Computed values

With rev-vdW-DF2//r2SCAN+rVV10, we obtain for the reaction [C4H9O3P]H* + MoO2Cl2 → [C4H9O3P]MoO2Cl* + HCl at a full inhibitor layer of butylphosphonic acid (bound by BuPO3H2 + OH* → PC4H10O3* + H2O; 3.4 per nm²) on amorphous SiO2 film surface with an areal OH density of 4.1/nm² (1.45 nm² supercell) (remark: not checked against measurements; one patch of a glass that a learned potential made; the slab has a lower form) a ΔE_TS (vs. separated reactants) of -0.17 eV and a ΔE‡ (from the adsorbed state) of 0.49 eV.